Simulation summary

When an O atom (bonded to 2 In and 2 Zn at 2.00 to 2.25 Å) in low-density a-InGaZnO₄ (ρ = 4.75 g/cm³) (sample 5, generated by quenching, no defect introduced) is calculated with r2SCAN with semicore states (remark: such values missed their lab check; a learned potential made the glass), the NQCC C_Q for ¹⁷O is -1.90 MHz.
When an O atom (bonded to 1 In, 1 Ga and 1 Zn at 1.80 to 2.13 Å) in amorphous mixed oxide of indium, gallium and zinc in the atomic proportions 2:3:1 (sample 2, generated by quenching, no defect introduced) is calculated with HSE06 on r2SCAN geometries (remark: such values missed their lab check; a learned potential made the glass), the NQCC C_Q for ¹⁷O is 6.25 MHz.
When an O atom (bonded to 2 In, 1 Ga and 1 Zn; 3.03 Å from the defect) at an O vacancy (charge 0; the missing O was bonded to 2 In, 1 Ga and 1 Zn; nearest metals Ga at 1.7 Å, Zn at 1.7 Å, In at 2.5 Å, In at 3.0 Å and Ga at 3.5 Å) in amorphous mixed oxide of indium, gallium and zinc in the atomic proportions 5:1:3 is calculated with r2SCAN (remark: such values missed their lab check; a learned potential made the glass), the NQCC C_Q for ¹⁷O is 1.82 MHz and the quadrupolar asymmetry is 0.57.